First-principles data

CuPtZr6 (Pm-3, No. 200) by MACE-MPA-0 (machine-learned potential) -> lowest ω_opt(Γ) (< 0 if imaginary) 58.53 cm-1
ordered Sn0.25Si0.75 (P-3m1, No. 164), uniaxial strain ∥ [0001]: +3% by PBEsol -> lowest ω_opt(Γ) (< 0 if imaginary) 47.82 cm-1, orientation-averaged phonon thermal conductivity at 300 K 39.26 W m⁻¹ K⁻¹, lattice contribution to the thermal conductivity normal to the c axis at 300 K 45.91 W m⁻¹ K⁻¹, lattice thermal conductivity parallel to c (300 K) 25.94 W m⁻¹ K⁻¹, orientation-averaged phonon thermal conductivity at 300 K for isotopically pure material 43.98 W m⁻¹ K⁻¹
LaScO3 (R-3) by PBEsol -> lowest ω_opt(Γ) (< 0 if imaginary) 127.8 cm-1
Ir2PdGa3 (P4/mmm), +4.5% shear strain between [100] and [001] by r2SCAN -> lowest ω_opt(Γ) (< 0 if imaginary) 35.88 cm-1
Al2In3P3Sb2 (R3m, No. 160), +2.25% shear deformation between [11-20] and [0001] by PBEsol -> lowest ω_opt(Γ) (< 0 if imaginary) 27.86 cm-1
N3Cl (Cmc2_1, No. 36), at 8 GPa by rVV10 -> lowest ω_opt(Γ) (< 0 if imaginary) 102.4 cm-1
ε-SnAg3 (Pmmn, No. 59), uniaxial strain ∥ [010]: +0.75% by PBEsol -> lowest ω_opt(Γ) (< 0 if imaginary) 66.31 cm-1
Ag5ScSr (I-4m2, No. 119) by HSE06 -> lowest ω_opt(Γ) (< 0 if imaginary) 50.56 cm-1
Sn2HfS5Se (Cm, No. 8), uniaxially strained by -4.5% along [001], zero transverse strain by r2SCAN+D3(BJ) -> lowest ω_opt(Γ) (< 0 if imaginary) 37.74 cm-1
As4Se3 (Pnma) by PET-OMat-S+D3(BJ) (machine-learned potential) -> lowest ω_opt(Γ) (< 0 if imaginary) 25.98 cm-1
AlGaNP (P3m1, No. 156), uniaxial strain ∥ [11-20]: -0.75% by SOGGA11 -> lowest ω_opt(Γ) (< 0 if imaginary) 69.01 cm-1
ordered Mo0.75W0.25S3 (P1, No. 1) by r2SCAN -> lowest ω_opt(Γ) (< 0 if imaginary) 17.33 cm-1
BiFrN2 (Fd-3m, No. 227) by PET-MAD-S 1.6 (machine-learned potential) -> lowest ω_opt(Γ) (< 0 if imaginary) -239.1 cm-1
CdZnHgSe3 (Cc, No. 9) by r2SCAN -> lowest ω_opt(Γ) (< 0 if imaginary) 26.27 cm-1
Cd4ZnSSeTe3 (Cm, No. 8) by r2SCAN -> lowest ω_opt(Γ) (< 0 if imaginary) 33.55 cm-1
TeSeO6 (R-3) by r2SCAN -> lowest ω_opt(Γ) (< 0 if imaginary) 233.1 cm-1, mean high-frequency relative permittivity 5.363, static refractive index n(0) averaged over directions 2.316